GGA-PBEsol gives In_Ni in CuAl2-type Ta2Ni (1/8 substitution) a substitutional energy of 2.28 eV.
GGA-PBEsol gives Pd7GaAs2 (space group I4/mmm, tetragonal) a density of electronic states g(E) within roughly 0.4 eV on either side of the Fermi level of 0.360 states/eV per atom.